GaBP2 (space group P-4m2)
functional: PBE
electron effective mass: 0.26 electron masses

Hf2ZrS6 (space group P-3m1)
functional: PBE
remark: doubtful: it includes the strain energy of another functional's geometry
formation energy: -1.63 eV per atom